Within SevenNet-l3i5 (machine-learned potential), CuTl5Y (space group P4/mmm, tetragonal) (remark: without LO-TO splitting) is found to have a highest zone-center phonon frequency of 106 cm⁻¹.
Within GGA-PBEsol, CdZn5S6 (space group Pmm2) (remark: without LO-TO splitting) is found to have a highest zone-center phonon frequency of 333 cm⁻¹.
SnSi2 (space group I-4m2) (at 4 GPa) was studied in r²SCAN (remark: without LO-TO splitting), where its highest zone-center phonon frequency equals 467 cm⁻¹.
Within HSE, Y2Ru2Ga (space group Immm) (remark: without LO-TO splitting) is found to have a highest zone-center phonon frequency of 212 cm⁻¹.
Li2Ga2Se3Te (space group C2) was studied in PET-MAD-S 1.6 (machine-learned potential) (remark: without LO-TO splitting), where its highest zone-center phonon frequency equals 343 cm⁻¹.
cubic hafnium(IV) nitride (space group I-43d, cubic) was studied in HISS (remark: without LO-TO splitting), where its highest zone-center phonon frequency equals 736 cm⁻¹.
Within r²SCAN, Au4SbSr (space group F-43m, cubic) (remark: without LO-TO splitting) is found to have a highest zone-center phonon frequency of 173 cm⁻¹.
hafnium triselenide (HfSe3) (space group P2_1/m, monoclinic) (shear strain of +2.25% between the [100] and [010] directions) was studied in rVV10 (remark: doubtful: the smearing may have much effect on the result; without LO-TO splitting), where its highest zone-center phonon frequency equals 258 cm⁻¹. Experimentally, unstrained HfSe3 (P21/m) has a highest zone-centre phonon of 295 cm⁻¹ (298 K, Ag mode, Raman).
Within HSE, thallium hexafluoroantimonate (TlSbF6) (space group R-3, rhombohedral) (remark: without LO-TO splitting) is found to have a highest zone-center phonon frequency of 638 cm⁻¹.
Within GGA-PBEsol, S4Te3Y4 (space group C2/m, monoclinic) (shear strain of +2.4% between the [100] and [010] directions) (remark: without LO-TO splitting) is found to have a highest zone-center phonon frequency of 322 cm⁻¹.
Within HISS, Ba2IrZnN (space group P4/mmm) (-2% uniaxial strain along [110]) (remark: without LO-TO splitting) is found to have a highest zone-center phonon frequency of 811 cm⁻¹.
CsCdSb (space group P4/nmm) (on the lattice of CsCdAs) was studied in GGA-PBEsol (remark: without LO-TO splitting), where its highest zone-center phonon frequency equals 160 cm⁻¹.
Within r²SCAN, Ta3AlC (space group Cmcm) (remark: without LO-TO splitting) is found to have a highest zone-center phonon frequency of 689 cm⁻¹.
silver tetrachlorogallate (AgGaCl4) (space group I-4, tetragonal) was studied in r²SCAN (remark: without LO-TO splitting), where its highest zone-center phonon frequency equals 364 cm⁻¹.
Within rVV10, AsClTe (space group P6_3mc, hexagonal) (remark: without LO-TO splitting) is found to have a highest zone-center phonon frequency of 245 cm⁻¹.
Within HSE, As2BiH3Sr3Zn3 (space group R3, rhombohedral) (under 7.5 GPa pressure) (remark: without LO-TO splitting) is found to have a highest zone-center phonon frequency of 1302 cm⁻¹.
InIr2Sn (space group P4/mmm, tetragonal) was studied in PET-OMAD-S (machine-learned potential) (remark: without LO-TO splitting), where its highest zone-center phonon frequency equals 195 cm⁻¹.
Within GGA-PBEsol, epsilon-Au3In (-3% [001] uniaxial strain, lateral dimensions fixed) (remark: without LO-TO splitting) is found to have a highest zone-center phonon frequency of 168 cm⁻¹.
Within SevenNet-0 (machine-learned potential), MgO6SnY2 (space group R-3, rhombohedral) (remark: without LO-TO splitting) is found to have a highest zone-center phonon frequency of 623 cm⁻¹.
NbRuTaV (space group P4mm, tetragonal) (lattice parameters set to TaVMoRu values) was studied in HSE (remark: without LO-TO splitting), where its highest zone-center phonon frequency equals 315 cm⁻¹.
LaFClI (space group R3m) (+1.5% biaxial strain in the (0001) plane) was studied in rVV10 (remark: without LO-TO splitting), where its highest zone-center phonon frequency equals 275 cm⁻¹.
Within PET-OMat-S (machine-learned potential), dimanganese nitride (Mn2N) (space group P6_3/mmc, hexagonal) (under 2 GPa pressure) (remark: without LO-TO splitting) is found to have a highest zone-center phonon frequency of 570 cm⁻¹.
BaBi4Cs4Sr3 (space group I-42m, tetragonal) ((001)-plane biaxial strain: -1.6%) was studied in PET-OMat-S (machine-learned potential) (remark: without LO-TO splitting), where its highest zone-center phonon frequency equals 128 cm⁻¹.
ClFGdI (space group R3m, rhombohedral) was studied in r2SCAN+D3(BJ) (remark: without LO-TO splitting), where its highest zone-center phonon frequency equals 337 cm⁻¹.
Within r²SCAN, AsGe2P2SbZn2 (space group P1, triclinic) ((001)-plane biaxial strain: +0.8%) (remark: without LO-TO splitting) is found to have a highest zone-center phonon frequency of 361 cm⁻¹.
Within GGA-PBEsol, O9Si4Sn (space group C2, monoclinic) (remark: without LO-TO splitting) is found to have a highest zone-center phonon frequency of 1067 cm⁻¹.
HfOHI (space group R-3m) was studied in rVV10 (remark: doubtful: two programs disagree under rVV10; without LO-TO splitting), where its highest zone-center phonon frequency equals 1212 cm⁻¹.
Within HSE06+D3, AuC2N3 (space group Cmcm) (+1.2% biaxial strain in the (001) plane) (remark: without LO-TO splitting) is found to have a highest zone-center phonon frequency of 2521 cm⁻¹.
ordered PbGe0.5Sn0.5 (space group R-3m, rhombohedral) was studied in PET-MAD-S 1.6 (machine-learned potential) (remark: without LO-TO splitting), where its highest zone-center phonon frequency equals 238 cm⁻¹.
WSe3 (space group Im-3) (-1% biaxial strain in the (001) plane) was studied in GFN1-xTB (tight binding) (remark: without LO-TO splitting), where its highest zone-center phonon frequency equals 294 cm⁻¹.
CuPt-ordered Ga0.5Al0.5As (space group R3m, rhombohedral) was studied in r²SCAN (remark: without LO-TO splitting), where its highest zone-center phonon frequency equals 364 cm⁻¹.
Cd3MgSe4 (space group R3m) was studied in GGA-PBEsol (remark: without LO-TO splitting), where its highest zone-center phonon frequency equals 291 cm⁻¹.